Computed values

Formula; Symmetry; Case; Method; Remark; Result
CdZn3; Pmm2; +1.6% uniaxial strain along [010]; DFT-PBEsol; -; "density of states within about 0.2 eV of the Fermi energy 0.286 states/eV per atom; mean magnitude of the group velocity on the Fermi surface 10.69 10⁵ m/s"
Pt2PdNiGe4; Pm; -4.5% uniaxial strain along [001], other dimensions held; DFT-PBEsol; -; "density of states within about 0.2 eV of the Fermi energy 0.248 states/eV per atom; energy difference ΔE with respect to the unstrained lattice 23.49 meV/atom; applied uniaxial stress (σ > 0 for tension) -11.18 GPa"
NaGdGa6; P4/mmm; under biaxial strain of -3% in the (110) plane; DFT-PBE; -; "density of states within about 0.2 eV of the Fermi energy 0.473 states/eV per atom; spin polarization around the Fermi energy -6.88 %; maximum spin magnetic moment on a single atom 6.794 Bohr magnetons; energy difference ΔE with respect to the unstrained lattice 10.74 meV/atom; average in-plane normal stress (+ tensile, − compressive) -2.934 GPa"
Pd2SnGe; Pmn21; -1% uniaxial strain along [100]; DFT (LDA); -; "density of states within about 0.2 eV of the Fermi energy 0.233 states/eV per atom; energy difference ΔE with respect to the unstrained lattice 0.317 meV/atom; applied uniaxial stress (σ > 0 for tension) -0.527 GPa"
SnCdSeTe; P4/mmm; on the lattice of SnGeSeTe; DFT-PBE; -; "density of states within about 0.2 eV of the Fermi energy 0.193 states/eV per atom; mean magnitude of the group velocity on the Fermi surface 6.982 10⁵ m/s"
Au3In2Ag; C2/m; at 2 GPa; r2SCAN+rVV10; -; density of states within about 0.2 eV of the Fermi energy 0.268 states/eV per atom
MnFeCo2Ni4; Pmm2; +2.25% biaxial strain in the (001) plane, other dimensions held; DFT-PBEsol; -; "density of states within about 0.2 eV of the Fermi energy 1.009 states/eV per atom; spin polarization around the Fermi energy -21.10 %; maximum spin magnetic moment on a single atom 2.961 Bohr magnetons; average in-plane normal stress (+ tensile, − compressive) 8.415 GPa"
LiLaPbP2; Pmmm; -; vdW-DF-cx; -; density of states within about 0.2 eV of the Fermi energy 0.290 states/eV per atom
WMoN2; Pmm2; -; WC; -; "density of states within about 0.2 eV of the Fermi energy 0.523 states/eV per atom; mean magnitude of the group velocity on the Fermi surface 5.381 10⁵ m/s"
In2BSb3; Imm2; -; DFT-PBEsol; -; "density of states within about 0.2 eV of the Fermi energy 0.082 states/eV per atom; G_Hill 28.39 GPa; Young's modulus E in the Hill approximation 72.52 GPa; polycrystalline Poisson's ratio ν (Hill average) 0.277; Vickers hardness predicted by an empirical model 4.287 GPa; polycrystalline longitudinal elastic wave velocity vl 3.926 km/s"
GaGeSbSe4; I-4m2; -; r2SCAN+rVV10; -; density of states within about 0.2 eV of the Fermi energy 0.248 states/eV per atom
SrCaAl4Si4; P2/m; (001) in-plane biaxial strain of -3%, no out-of-plane cell relaxation; DFT-PBEsol; doubtful; density of states within about 0.2 eV of the Fermi energy 0.113 states/eV per atom
Heusler NbRu2Al; -; -; RPBE; -; density of states within about 0.2 eV of the Fermi energy 0.071 states/eV per atom
TlCu4Se3; P4/mmm; uniaxially strained by -3% along [001], zero transverse strain; DFT-PBE; -; density of states within about 0.2 eV of the Fermi energy 0.347 states/eV per atom
WVS4; P-6m2; under biaxial strain of -1% in the (0001) plane; PBE+D3(BJ); -; "density of states within about 0.2 eV of the Fermi energy 0.322 states/eV per atom; spin polarization around the Fermi energy -31.02 %; maximum spin magnetic moment on a single atom 0.580 Bohr magnetons"
AlBNSb; Pmm2; at 3 GPa; r2SCAN+D4; -; density of states within about 0.2 eV of the Fermi energy 0.211 states/eV per atom